First-principles data

At the r2SCAN level, Pt2AgB in R-3m shows a states at the Fermi level per eV per atom of its element (Pt 5d) of 0.19, a states at the Fermi level per eV per atom of its element (Ag 4d) of 0.040 and a states at the Fermi level per eV per atom of its element (B 2p) of 0.26.

According to r2SCAN, orthorhombic Sc5NiPd2 in Pbam, orthorhombic has a states at the Fermi level per eV per atom of its element (Sc 3d) of 0.87, a states at the Fermi level per eV per atom of its element (Ni 3d) of 0.32 and a states at the Fermi level per eV per atom of its element (Pd 4d) of 0.16.

At the r2SCAN level, orthorhombic Ni12GeB5 in Immm, orthorhombic shows a states at the Fermi level per eV per atom of its element (Ni 3d) of 0.57, a states at the Fermi level per eV per atom of its element (Ge 4s) of 0.038, a states at the Fermi level per eV per atom of its element (Ge 4p) of 0.46 and a states at the Fermi level per eV per atom of its element (B 2p) of 0.24.

According to r2SCAN, monoclinic Ba12Rh2Au5 in C2/m, monoclinic has a states at the Fermi level per eV per atom of its element (Ba 5d) of 0.70, a states at the Fermi level per eV per atom of its element (Rh 4d) of 0.077 and a states at the Fermi level per eV per atom of its element (Au 5d) of 0.022.

At the r2SCAN level, orthorhombic Ba2PdAg3 in Fmmm, orthorhombic shows a states at the Fermi level per eV per atom of its element (Ba 5d) of 0.51, a states at the Fermi level per eV per atom of its element (Pd 4d) of 0.16 and a states at the Fermi level per eV per atom of its element (Ag 4d) of 0.032.

At the r2SCAN level, hexagonal MgGa5 in P-62m, hexagonal shows a states at the Fermi level per eV per atom of its element (Ga 4s) of 0.12 and a states at the Fermi level per eV per atom of its element (Ga 4p) of 0.30.

At the r²SCAN+rVV10 level, La4BiNTe in Cmcm shows a states at the Fermi level per eV per atom of its element (La 5d) of 0.81, a states at the Fermi level per eV per atom of its element (La 4f) of 0.087, a states at the Fermi level per eV per atom of its element (Bi 6s) of 0.007, a states at the Fermi level per eV per atom of its element (Bi 6p) of 0.083, a states at the Fermi level per eV per atom of its element (N 2p) of 0.13 and a states at the Fermi level per eV per atom of its element (Te 5s) of 0.016.

According to r2SCAN, monoclinic RhPd3Si4 in Pm, monoclinic has a states at the Fermi level per eV per atom of its element (Rh 4d) of 0.28, a states at the Fermi level per eV per atom of its element (Pd 4d) of 0.14 and a states at the Fermi level per eV per atom of its element (Si 3p) of 0.19.